compound, system, functional, remark, ⁶⁷Zn quadrupolar coupling constant C_Q [MHz]
amorphous In-Zn oxide (In:Zn = 1:3), "Zn atom (bonded to 6 O at 2.08 to 2.41 Å), defect-free, quenched sample 5", r²SCAN with semicore states, such values missed their lab check; a learned potential made the glass, 13.2